r2SCAN run on BeGeN2 (#122), (110)-oriented surface, top layer BeGeN2, then BeGeN2 finished: calculated electronic band gap of the surface = 2.48 eV
r2SCAN run on orthorhombic Mo3Al2O12, (010)-oriented surface, top layer 4 O, then Mo and 2 Mo finished: calculated electronic band gap of the surface = 2.05 eV
r2SCAN+rVV10 run on BiSiSe3 (#148), (10-17)-oriented surface, top layer Se, then Se (out of SiSe), Si (out of SiSe), BiSe and Se finished: calculated electronic band gap of the surface = 1.04 eV
r2SCAN run on SrRuO3 (strontium ruthenium oxide) (#11), (001)-oriented surface, top layer O, then RuO finished: calculated electronic band gap of the surface = 0.83 eV
r2SCAN run on Tl2TiF6 (P-3m1), (10-10) surface, ending in Tl over F finished: calculated electronic band gap of the surface = 4.12 eV
r2SCAN run on CaAl4O7 (calcium aluminum oxide) (#15), (001)-oriented surface, top layer 2 O, then O finished: calculated electronic band gap of the surface = 4.12 eV
r2SCAN run on CaRu2O6 (calcium ruthenium oxide) (#162), (10-11)-oriented surface, top layer half a plane of Ca, then O finished: calculated electronic band gap of the surface = 0.37 eV
r2SCAN+rVV10 run on PuBr3-type DyCl3, (001)-oriented surface, top layer Cl, then DyCl (remark: 4f levels left out) finished: calculated electronic band gap of the surface = 3.97 eV
r2SCAN+rVV10 run on Cs2ZnBr4 (Pnma), (100) surface, ending in Cs over 2 Br, Br, Zn and Cs finished: calculated electronic band gap of the surface = 3.88 eV
r2SCAN+rVV10 run on wurtzite ZnTe (P63mc), (10-10) surface, ending in ZnTe over ZnTe finished: calculated electronic band gap of the surface = 1.88 eV
r2SCAN run on BaLaAlO4 (barium lanthanum aluminum oxide) (#19), (001)-oriented surface, top layer La, then O finished: calculated electronic band gap of the surface = 3.57 eV
r2SCAN run on AuSiP (#160), (11-20)-oriented surface, top layer AuSiP, then AuSiP finished: calculated electronic band gap of the surface = 0.88 eV
r2SCAN run on DyP5 (dysprosium phosphide) (#11), (10-1)-oriented surface, top layer 2 P, then DyP2 (remark: 4f levels left out) finished: calculated electronic band gap of the surface = 0.00 eV
r2SCAN+U run on CaV3O7 (calcium vanadium oxide) (#62), (100)-oriented surface, top layer Ca, then 2 O, O and 2 V finished: calculated electronic band gap of the surface = 1.44 eV
r2SCAN run on LiSrN (lithium strontium nitride) (#131), (001)-oriented surface, top layer half a plane of LiN, then Sr finished: calculated electronic band gap of the surface = 0.00 eV
r2SCAN+rVV10 run on LuPS4 (#14), (010)-oriented surface, top layer half a plane of S, then half a plane of S, Lu, PS, 2 S, PS, Lu, 2 S, 2 S and Lu finished: calculated electronic band gap of the surface = 2.41 eV